Q: What does DFT (r2SCAN) give for the 189Os Mössbauer spectrum of NaGd2OsO6 [P21/c]?
A: The isomer shift against a source of ¹⁸⁹Ir (Os) is -0.18 mm/s.

Task: estimate the DFT (r2SCAN) result for Sc2Ni4Zn5 [Fmmm].
Answer: nearest neighbours (Ni–Zn) 2.41 Å, nearest neighbours (Zn–Zn) 2.41 Å and nearest neighbours (Sc–Ni) 2.79 Å

Task: estimate the DFT (r2SCAN) result for Nb12Sn3Bi [Pmmm].
Answer: unscreened plasma energy of free electrons 2.86 eV, least unscreened plasma energy over polarisations 2.80 eV, lowest plasmon 19.16 eV, sunlight absorbed by an opaque piece 40 %, daylight through a 10 nm film 18 % and width of hyperbolic range 0.00 eV

Task: estimate the r²SCAN+rVV10 result for Tl3Cd2I7 [Pbam].
Answer: elastic constant (C11) 22.6 GPa, elastic constant (C12) 10.4 GPa, elastic constant (C13) 12.3 GPa, elastic constant (C22) 27.3 GPa, elastic constant (C23) 17.2 GPa and elastic constant (C33) 29.6 GPa

Q: What does r²SCAN with spin–orbit coupling give for SrInI3 [Cmcm]?
A: The r2SCAN gap with the coupling is 3.03 eV.

Task: estimate the DFT (r2SCAN) result for CaPd4GaSn2 [R-3m].
Answer: mean Bader charge (Ca) 1.42 e, mean Bader charge (Pd) -0.69 e, mean Bader charge (Ga) 0.64 e and mean Bader charge (Sn) 0.36 e

Q: What does DFT (r2SCAN) give for Co5Ga [C2/m]?
A: The mean Bader basin volume (Co) is 11.2 Å³ and the mean Bader basin volume (Ga) is 11.7 Å³.

Task: estimate the r²SCAN+U result for MgV4O4(PO4)4 [P-1].
Answer: elastic constant (C24) -23.8 GPa, elastic constant (C25) 8.4 GPa, elastic constant (C26) -8.9 GPa, elastic constant (C34) -12.7 GPa, elastic constant (C35) 21.8 GPa and elastic constant (C36) -11.6 GPa

Q: What does DFT (r2SCAN) give for VCr2C [Cmcm]?
A: The reflectance (450 nm) is 57 %, the reflectance (550 nm) is 57 %, the reflectance (633 nm) is 59 % and the reflectance (650 nm) is 59 %.

Task: estimate the r²SCAN+U result for BiCdFeO4 [Cmcm].
Answer: electron mass (along c) 0.97 m_e, electron mass (along b) 2.4 m_e and electron mass (along a) 5.9 m_e

Task: estimate the r²SCAN+rVV10 result for C16H18O2 [Fdd2].
Answer: volume 9 Å³ per atom

Q: What does DFT (r2SCAN) give for Ra4Au [Pm-3m]?
A: The plasma frequency is 2.25 eV, the rms Fermi velocity is 4.85 ×10⁵ m/s and the resistivity times mean free path is 51.4 ×10⁻¹⁶ Ω m².

Task: estimate the r²SCAN+rVV10 result for CuC10N4H4S4Cl2 [P-1].
Answer: bulk over shear modulus 1.95, longitudinal sound speed 3.78 km/s, transverse sound speed 2.09 km/s, mean sound speed 2.32 km/s, Debye temperature 292 K and minimum lattice thermal conductivity 0.79 W/(m K)

Q: What does DFT (r2SCAN) give for La2AuS4 [P21/c]?
A: The electron effective mass is 1.10 electron masses.

Q: What does DFT (r2SCAN) give for Fe2NiGa [I4/mmm]?
A: The calculated band gap is 0.0 eV.

Q: What does r²SCAN+rVV10 give for K2Ca2AsP [P4mm]?
A: The formation energy is -1.0 eV per atom.

Q: What does DFT (r2SCAN) give for Sc5NiPd2 [Pbam]?
A: The width of hyperbolic range is 0.00 eV and the mean interband ε2 from 800 to 2500 nm is 36.

Task: estimate the DFT (r2SCAN) result for RbSmO2 [R-3m].
Answer: shear modulus 46.9 GPa, Young's modulus 118 GPa, Poisson ratio 0.26, density 6.12 g/cm³, hydrostatic bulk modulus 80.8 GPa and universal anisotropy index 0.78

Q: What does r²SCAN+rVV10 give for Hg3Br5F [P-1]?
A: The mean Bader charge (Hg) is 0.81 e, the mean Bader charge (Br) is -0.35 e and the mean Bader charge (F) is -0.68 e.

Task: estimate the hybrid DFT (HSE06) result for CuC4ONH7Cl [C2/m].
Answer: calculated band gap 4.1 eV

Task: estimate the r²SCAN+U result for Ni(VO)2(PO4)2·4H2O [I4/m].
Answer: effective density of valence states at 300 K 3e+20 per cm³, distance to the next valence band of its spin 0.02 eV and distance to the valence top of the other spin 1.21 eV

Task: estimate the DFT (r2SCAN) result for NbMoCo6 [P-6m2].
Answer: magnetic moment 0.4 μB per atom

Q: What does r²SCAN+rVV10 give for TlAuZrTe3 [P2_1/m]?
A: The electrons per atom (filled shells, Tl 6s) is 1.9, the band centre from the valence band top (filled shells, Tl 6s) is -5.40 eV, the electrons per atom (filled shells, Tl 6p) is 1.1, the electrons per atom (filled shells, Au 5d) is 9.7, the band centre from the valence band top (filled shells, Au 5d) is -4.73 eV and the electrons per atom (filled shells, Zr 4d) is 2.9.

Task: estimate the r²SCAN+rVV10 result for TlNdSe2 [R-3m].
Answer: electron mass (in the ab plane) 0.50 m_e and electron mass (along c) 4.2 m_e

Q: What does r²SCAN with spin–orbit coupling give for C5H13ClN2O2S [P21/m]?
A: The valence spin splitting is 0.00 meV, the valence spin splitting coefficient α is 0.00 eV Å, the conduction spin splitting is 0.00 meV and the conduction spin splitting coefficient α is 0.00 eV Å.

Task: estimate the r²SCAN+rVV10 result for K2TiPoS2 [Cmcm].
Answer: quadrupole coupling size (Ti) 26.6 MHz, highest NQR line (Ti) 5.65 MHz, field gradient Vzz (Po) 12.9 ×10²¹ V/m², field gradient's asymmetry (Po) 0.27, field gradient Vzz (S) 1.29 ×10²¹ V/m² and field gradient's asymmetry (S) 0.48

Q: What does r²SCAN+U give for Zn3Al4Cr2O12 [C2/m]?
A: The elastic constant (C46) is -25.7 GPa.

Task: estimate the DFT (r2SCAN) result for Ti3Co2Sn3 [P-62m].
Answer: states at the Fermi level 0.66 per eV per atom

Q: What does DFT (r2SCAN) give for Ba2AgAu2 [C2/m]?
A: The shear modulus is 14.7 GPa, the Young's modulus is 38.5 GPa, the Poisson ratio is 0.31, the density is 8.30 g/cm³, the hydrostatic bulk modulus is 32.7 GPa and the universal anisotropy index is 0.26.

Task: estimate the hybrid DFT (HSE06) result for RbSrErBr6 [P-31c] (remark: 4f levels left out).
Answer: calculated band gap 6.0 eV

Task: estimate the DFT (r2SCAN) result for BiF3 [P6_3/mmc].
Answer: nearest neighbours (Bi–F) 2.35 Å

Task: estimate the DFT (r2SCAN) result for Sr2Ag [C2/m].
Answer: bulk modulus 19 GPa